Formula; Symmetry; System; Functional; Remark; A_iso(⁶⁹Ga) [MHz]; ⁶⁹Ga anisotropic hyperfine parameter b (A∥ = a + 2b) [MHz]
wurtzite GaN; P63mc; Li on Ga's site, charge -1, spin 1/2, about C3v symmetry, nucleus: Ga with 4 N at 1.93 to 1.96 Å, 1.94 Å from the atom with the most spin, mean of 3 alike; r²SCAN on HSE06 geometries; "the isotropic part lacks core polarization; in a test radical the isotropic part was over 25% off the all-electron value"; -91.8; -0.22